## tetragonal NbO<sub>4</sub>V (I4<sub>1</sub>/a)
PBEsol results
net magnetic moment μ: 0.33 μ_B/atom

## trigonal Co<sub>2</sub>FeMnNi<sub>8</sub> (P-31m)
LDA results
net magnetic moment μ: 1.09 μ_B/atom

## tetragonal Al<sub>4</sub>FeMn (P4/mmm), (101) face, 5.6 Å thin film
HSE06 results
net magnetic moment μ: 0.98 μ_B/atom

## tetragonal Cu<sub>2</sub>Mn<sub>4</sub>NiPd<sub>5</sub> (I4/mmm)
r²SCAN results
net magnetic moment μ: 1.55 μ_B/atom